[RPBE//rev-vdW-DF2] the reaction Ti(CH3)CpCl2* + H* → TiCpCl2* + CH4* on Al-terminated γ-TiAl(110) (remark: this method puts whole depositions too far uphill; may include the slab's own magnetism): reaction energy (each species adsorbed separately) = -1.27 eV
[r²SCAN+rVV10//rev-vdW-DF2] the reaction Ru(C6H6)(chd)* → Ru(cyclo[CCHCHCHCHCH])(chd)* + H* on Al-terminated RuAl(100), chd: 1,3-cyclohexadiene (remark: this method puts whole depositions too far uphill): reaction energy (each species adsorbed separately) = -1.82 eV
[RPBE//rev-vdW-DF2] dissociation of adsorbed CCHCHC(CH)CHC into adsorbed CCHCHC(C)CHC and H on Ru(0001) (remark: not checked against measurements): reaction energy (each species adsorbed separately) = -0.19 eV
[HSE06-D3(BJ)//r²SCAN+rVV10] amorphous SiO2 with 4.1 OH per nm², reaction O-H* + Si2Cl6 → O-SiCl3* + SiHCl3, 1.45 nm² cell (remark: not checked against measurements; one patch of a glass that a learned potential made; the slab has a lower form): reaction energy (from the separated reactants to the adsorbed products) = -2.16 eV, reaction energy (from the separated reactants to the separated products) = -1.36 eV, reaction energy (from the separated reactants to the separated products, with the surface annealed) = -1.52 eV, desorption energy of the gaseous product = 0.79 eV
[optB88-vdW//rev-vdW-DF2] reaction ScCl* → Sc* + Cl* on Sc/Si-terminated ScSi(010) (axes c < a < b) (remark: this method puts whole depositions too far uphill; the program warned about an electronic state): reaction energy (each species adsorbed separately) = 0.58 eV
[rev-vdW-DF2] the reaction Sc(N(CH3)2)* → Sc(CH3NCH2)* + H* on Al/Sc-terminated Al3Sc(111) (remark: this method puts whole depositions too far uphill): reaction energy (each species adsorbed separately) = 0.01 eV
[r²SCAN+rVV10//rev-vdW-DF2] dissociation of adsorbed CH3CH2C into adsorbed CH3CHC and H on Ni(111) (remark: not checked against measurements): reaction energy (each species adsorbed separately) = 0.03 eV
[r²SCAN+rVV10] Si0.5Ge0.5(100)-(2×1) with one H per dimer atom, etch step (*Ge)2(*SiH)GeH + H(g) → (*Ge)(*SiH)GeH2 + *Ge• (H• breaking the Ge-Ge back bond), periodic surface cell, 1.22 nm² in area (remark: not checked against measurements; one random arrangement of the alloy): reaction energy (from the separated reactants to the product) = -1.07 eV
[rev-vdW-DF2//r²SCAN+rVV10] amorphous HfO2 with 6.7 OH/nm², reaction Ru(tmm)(CO)3 → Ru(tmm)(CO)2* + CO (Ru(tmm)(CO)3 = tricarbonyl(trimethylenemethane)ruthenium) at a full inhibitor layer of (dimethylamino)trimethylsilane (bound by SiMe3(NMe2) + H* → SiC3H9* + C2H7N; 2.5 per nm²), 1.19 nm² of surface per supercell (remark: not checked against measurements; one patch of a glass that a learned potential made; the separated products may be too high): reaction energy (from the separated reactants to the separated products) = 1.98 eV
[optB88-vdW//rev-vdW-DF2] the reaction cyclo[CH(SiCl)CHCHCHCH]* → cyclo[CH(Si)CHCHCHCH]* + Cl* on Si-terminated NbSi2(10-12) (remark: not checked against measurements): reaction energy (each species adsorbed separately) = -0.60 eV
[optB88-vdW//rev-vdW-DF2] reaction Ti(CH3CH(CH3)O)3(NH2)* → Ti(CH3CH(CH3)O)3(NH)* + H* on N/Ti-terminated TiN(100) (remark: this method puts whole depositions too far uphill): reaction energy (each species adsorbed separately) = 0.84 eV
[RPBE//rev-vdW-DF2] reaction Ru(chd)(CO)3* → Ru(CO)3* + chd* on Ru/Si-terminated CsCl-type RuSi(110), chd: 1,3-cyclohexadiene (remark: this method puts whole depositions too far uphill): reaction energy (each species adsorbed separately) = -0.85 eV